Simulation summary

Within PET-OMat-S (machine-learned potential), hafnium ruthenium germanide (HfRuGe) (Ima2, No. 46) is found to have an elastic-constant Debye temperature TD of 361.2 K.
BiSb3P4O4 (P1, No. 1) was studied in rVV10, where its elastic-constant Debye temperature TD equals 176.9 K and its direction-averaged hole mass mh (harmonic mean) equals 0.310 m0.
Within r²SCAN, WRu2Zn intermetallic (P4/mmm, No. 123) is found to have an elastic-constant Debye temperature TD of 373.1 K.
Within HSE06, Nb2Al (I4/mmm) is found to have an elastic-constant Debye temperature TD of 259.5 K.